| Formula | Symmetry | System | Functional | Remark | Result |
|---|---|---|---|---|---|
| isolated W adatom on Ru(0001) with 25% Pd in the top layer | - | - | r²SCAN+rVV10 | this method missed its lab check on metal adatoms; the added element's arrangement is assumed | Ead, free-atom reference (negative for exothermic adsorption) -6.939 eV |
| gaseous CoCp(CO)(CNMe) | - | name: carbonyl(cyclopentadienyl)(methyl isocyanide)cobalt | binary-encounter-Bethe (BEB) theory on G0W0 levels//ωB97X-D3(BJ) | not checked against measurements | total EI cross section (50 eV) 24.6 Å²; total EI cross section (70 eV) 26.5 Å²; total EI cross section (100 eV) 26.5 Å²; total EI cross section (200 eV) 22.1 Å²; total EI cross section (500 eV) 13.7 Å²; total EI cross section (1000 eV) 8.51 Å² |
| AlI3 adsorbed on Al/Ni-terminated NiAl(110) precovered with 2.4 dmap per nm² | - | 1.64 nm² cell, dmap: 1-dimethylamino-2-propoxide | rev-vdW-DF2 | this method missed its lab check on clean surfaces; it may split as it lands; the layer has a lower arrangement that the search missed; the clean surface's cell may differ in width | adsorption energy relative to that on the clean surface (positive = destabilized) 0.48 eV |
| In-Ga-Zn oxide (amorphous, 1:1:4 metal atomic ratio) | - | 11 O atoms (those within 4 Å of the defect) at an O vacancy (charge +2; the missing O was bonded to 1 In and 3 Zn; nearest metals Zn at 1.8 Å, Zn at 2.0 Å, Zn at 2.2 Å, In at 2.4 Å and Ga at 3.5 Å) | r2SCAN meta-GGA | not checked against measurements; a learned potential made the glass; without the cell's charged background, about 0.2 eV higher per unit of positive charge | average defect-induced change in the initial-state O 1s binding energy of the same atoms 0.11 eV |
| B substituting for Si at the coincidence interface of tetragonal MoSi2(110) with O-terminated α-quartz SiO2(0001) | - | substituting on the most compressed Si site, one solute atom per 1.59 nm², matched at 9:7 surface cells, rotated by 19°, SiO2 strained by 4.4% and 4% | r2SCAN meta-GGA | not checked against measurements; an idealized interface, with no sites tried inside the SiO2; the partner has distorted | E_seg vs. substitutional solute in bulk MoSi2 (E_seg < 0: segregation favored) -0.48 eV |
| α-Al2O3 | R-3c | C on Al's site next to La on Al's site, in its lowest form at each charge | HSE06 hybrid DFT | the supercell may bias an open shell's anisotropy; not checked against measurements | hydrostatic strain-induced shift in formation energy for charge state q = 0 at ΔV/V = -1.5% 480 meV; hydrostatic strain-induced shift in formation energy for charge state q = 0 at ΔV/V = +1.5% -480 meV; strain-induced shift in formation energy under -2% in-plane biaxial strain on (001), charge state q = 0 1390 meV; strain-induced shift in formation energy under +2% in-plane biaxial strain on (001), charge state q = 0 -1387 meV; change in defect formation energy at -1% strain under uniaxial stress along [100] for charge state 0, most favorable orientation 174 meV; change in defect formation energy at +1% strain under uniaxial stress along [100] for charge state 0, most favorable orientation -352 meV |
| polar orthorhombic (Pca21) Hf0.5Zr0.5O2 with Li on 6.25% of the cation sites and compensating vacancies on 4.69% of the O sites | - | stress-free, one quasi-random Hf15Zr15Li2O61 cell, uniform polarization reversal with oxygen crossing the cation planes, through Pbcm | r²SCAN+rVV10 | not checked against measurements; the polar phase is strongly distorted | barrier height for polarization switching 169.3 meV per formula unit; ΔE between final and initial polarization states, E_final − E_initial, with dopants kept on their original sites 26.1 meV per formula unit; switched charge density along c divided by two (Ps) 71.6 μC cm⁻² |
| hexagonal lanthana | P-3m1 | chromium replacing lanthanum (Cr_La), total magnetization (μB): 0 for q = +3, 1 for q = +2 | HSE06 hybrid DFT | such barriers missed their lab check, and real ones can be far lower | Marcus barrier height for electron trapping at the defect with charge +3 2.08 eV |
| parallel-plate capacitor of wurtzite-type AlN(0001) with both Pt(111) plates grounded | - | 8 cation planes thick, fcc Pt strained to fit the film, abrupt single-domain model, with 1/3 N removed and 1/3 O added for each outermost cation at its top interface, polarized away from the top interface | LDA on r²SCAN+rVV10 geometries | the same calculation in HSE06 missed its lab check; an electrode reconstructed | Φn (P pointing away from the interface) 2.99 eV; electron Schottky barrier height with polarization pointing toward the interface 3.07 eV; hole barrier Φh at the interface with negative bound polarization charge 1.34 eV; depth of the valence-band maximum below the electrode Fermi level (P toward the interface) 1.26 eV |
| RuCp2 adsorbed on bare Cu(100) | - | coverage 0.99 per nm², intact | r²SCAN+rVV10 | this method missed its lab check; partly dissociated, with a bond stretched by over 18% | binding energy to the surface (negative if bound) -1.15 eV |
| Mg,W-codoped polar orthorhombic HfO2 (Pca2₁) with 6.25% Mg and 6.25% W on the cation sites | - | zero stress, single Hf28Mg2W2O64 SQS cell, homogeneous polarization switching with polar and spacer layers interchanged | DFT (PBEsol) | not checked against measurements | barrier height for polarization switching 65.3 meV per formula unit; ΔE between final and initial polarization states, E_final − E_initial, with dopants kept on their original sites 3.6 meV per formula unit; switched charge density along c divided by two (Ps) 53.7 μC cm⁻² |
| zinc-blende gallium(III) arsenide | F-43m | arsenic-sulfur pair (As_Ga–S_As), charge +1, atom: Ga with 1 S at 2.36 Å and 3 As at 2.42 to 2.46 Å, 2.4 Å from the defect | PBEsol ΔSCF on r²SCAN geometries | such values missed their lab check, which had only other elements; one k-point can split like atoms by about 0.3 eV | Ga 2p core-electron binding energy shift (ΔCEBE) relative to the pristine lattice 0.41 eV |